| Formula | Symmetry | Case | expt. | Functional | Remark | Result |
|---|---|---|---|---|---|---|
| NiAs-type molybdenum mononitride | P6₃/mmc | uniaxial [0001] strain of +2.25% | - | LDA | - | density of states within about 0.2 eV of the Fermi level 0.490 states/eV per atom; mean Fermi velocity 6.948 10⁵ m/s; uniaxial stress, positive in tension 16.43 GPa |
| Zr₂CSn MAX phase | - | (0001) biaxial strain, ε_∥ = +1.5%, ε_⊥ = 0 | - | PBE | - | density of states within about 0.2 eV of the Fermi level 0.395 states/eV per atom |
| monoclinic NbAlSb₂Cl₂ | P2/m | - | - | PBE+D3(BJ) | - | density of states within about 0.2 eV of the Fermi level 0.612 states/eV per atom |
| L12 Fe₃Pd | Pm-3m | - | - | PBE | - | density of states within about 0.2 eV of the Fermi level 1.131 states/eV per atom; mean Fermi velocity 3.057 10⁵ m/s; spin polarisation near the Fermi level -74.43 %; largest spin moment on one atom 2.766 μB |
| B1 scandium monosulphide | - | - | - | SCAN | - | density of states within about 0.2 eV of the Fermi level 0.520 states/eV per atom; mean Fermi velocity 7.446 10⁵ m/s |
| orthorhombic VZrHf₂Si₄ | Pmm2 | - | - | PBEsol | - | density of states within about 0.2 eV of the Fermi level 0.516 states/eV per atom |
| trigonal AlB₃N₃As | P3m1 | under an applied pressure of 4 GPa | - | GFN1-xTB (tight binding) | - | density of states within about 0.2 eV of the Fermi level 0.272 states/eV per atom |
| orthorhombic ordered Ta₀.₇₅Nb₀.₂₅C | Pmm2 | under uniaxial strain of +1.5% in the [001] direction, other dimensions fixed | - | PBE | - | density of states within about 0.2 eV of the Fermi level 0.864 states/eV per atom; energy relative to the unstrained cell 3.957 meV/atom; uniaxial stress, positive in tension 7.275 GPa |
| hexagonal RuCo₂PdGe₂ | P-6m2 | under an applied pressure of 20 GPa | - | BLYP | - | density of states within about 0.2 eV of the Fermi level 0.822 states/eV per atom; largest spin moment on one atom 0.001 μB |
| tetragonal Bi₂LaLi | P4/nmm | uniaxial [110] strain of -0.75% | - | rSCAN | doubtful | density of states within about 0.2 eV of the Fermi level 0.186 states/eV per atom |
| rhombohedral TiAgS₂ | R3m | - | - | revPBE | - | density of states within about 0.2 eV of the Fermi level 0.586 states/eV per atom; mean Fermi velocity 3.289 10⁵ m/s |
| FePt | P-6m2 | - | FePt (CuAuI type, P4/mmm): ordered moment = 2.8 μB (for Fe, 300 K, ordered, moment parallel to c, neutron diffraction) | PW91 | - | density of states within about 0.2 eV of the Fermi level 0.899 states/eV per atom; mean Fermi velocity 3.633 10⁵ m/s; spin polarisation near the Fermi level -60.14 %; largest spin moment on one atom 2.917 μB |
| NaCu2 | Fd-3m | on the lattice of NaAg2 | - | PBEsol | - | density of states within about 0.2 eV of the Fermi level 0.350 states/eV per atom; shear modulus (Hill average) 13.68 GPa; Young's modulus (Hill average) 28.90 GPa; elastic constant C11 29.02 GPa; elastic constant C12 1.78 GPa; elastic constant C44 13.72 GPa |
| tetragonal AuSrSi₃ | I4mm | (001) in-plane biaxial strain of +2.25% | - | PBE+D4 | - | density of states within about 0.2 eV of the Fermi level 0.303 states/eV per atom; mean in-plane stress, positive in tension 2.996 GPa |
| cubic BiLiCe | F-43m | - | - | PBE | doubtful | density of states within about 0.2 eV of the Fermi level 3.523 states/eV per atom |
| hexagonal ordered Hf₀.₅Zr₀.₅N | P-6m2 | uniaxial [1-100] strain of -1.5% | - | PBEsol | - | density of states within about 0.2 eV of the Fermi level 0.262 states/eV per atom; energy relative to the unstrained cell 3.883 meV/atom; uniaxial stress, positive in tension -7.085 GPa |
| rhombohedral SnHfSe₄ | R-3m | under an applied pressure of 6 GPa | - | r2SCAN | - | density of states within about 0.2 eV of the Fermi level 0.496 states/eV per atom |
| zinc-blende titanium monoantimonide | - | - | - | LDA | - | density of states within about 0.2 eV of the Fermi level 1.633 states/eV per atom; mean Fermi velocity 1.843 10⁵ m/s |
| TaW2 | I4/mmm | - | - | PBE+SOC | - | density of states within about 0.2 eV of the Fermi level 0.413 states/eV per atom; mean Fermi velocity 7.628 10⁵ m/s |
| hexagonal Zr₃P₂S₃ | P-62m | uniaxial [0001] strain of -1% | - | PBEsol | - | density of states within about 0.2 eV of the Fermi level 0.194 states/eV per atom; energy relative to the unstrained cell 0.954 meV/atom; uniaxial stress, positive in tension -1.375 GPa |
| hexagonal ordered ZnSe₀.₅Te₀.₅ | P-6m2 | - | - | PBE | - | density of states within about 0.2 eV of the Fermi level 0.230 states/eV per atom; mean Fermi velocity 5.043 10⁵ m/s |
| PtCdAl2 | P-3m1 | - | - | PBEsol | - | density of states within about 0.2 eV of the Fermi level 0.517 states/eV per atom; mean Fermi velocity 7.337 10⁵ m/s |
| triclinic AgGeF₆ | P-1 | - | - | WC | doubtful: the average over energy may be far from the value at the Fermi level itself, and can even change the other way | density of states within about 0.2 eV of the Fermi level 0.715 states/eV per atom |
| tetragonal SnInAg₆ | P4/mmm | - | - | PBEsol | doubtful | density of states within about 0.2 eV of the Fermi level 0.346 states/eV per atom |